DFT-LDA run on K2Pb3P (potassium lead phosphide) (No. 166) (remark: doubtful: the cell and its end members may not have kept one structure) finished: energy of mixing ΔE_mix (reference states: KPb2 and KP2, both in space group Fd-3m) = -17.48 meV/atom
r2SCAN+rVV10 run on KPbP (potassium lead phosphide) (No. 74) (remark: doubtful: it includes the strain energy of another functional's geometry) finished: energy of mixing ΔE_mix (reference states: KPb2 and KP2, both in space group Fd-3m) = -64.38 meV/atom